First-principles data

| Formula | Symmetry | System | Functional | r2SCAN+rVV10 work of adhesion Wad with Cu(001) [J/m²] | r2SCAN+rVV10 wetting ratio with Cu(001) | Interface energy with Cu(001) (r2SCAN+rVV10) [J/m²] |
|---|---|---|---|---|---|---|
| DyRu2SiC | Cmcm | partner: Cu(001) | r²SCAN+rVV10 | 2.95 | 0.72 | 1.18 |